| formula | space group | functional | near-Fermi-level density of states (DOS, window half-width ≈ 0.4 eV) [states/eV per atom] | spin polarization around the Fermi energy [%] | max. atomic spin moment m_s [Bohr magnetons] |
|---|---|---|---|---|---|
| SnVW2Se8 | P3m1 | LDA | 0.546 | 11.85 | 0.821 |